{"formula": "Cu(111) with 1.1×10¹⁴ F/cm² on its terrace", "case": "etch step *CuF + *F → CuF2(g) (the Cu is an adatom, and takes F from the terrace), 0.88 nm² slab cell", "xc": "r²SCAN+rVV10", "Cu-F distance at the transition state (a bond that the reaction forms) [Å]": 2.12, "Cu-F distance at the transition state (a bond that the reaction breaks, shortest of 3) [Å]": 2.61, "Cu-F distance at the transition state (a bond that the reaction breaks, longest of 3) [Å]": 4.65, "lower bound on the transition state's imaginary frequency [cm-1]": 73}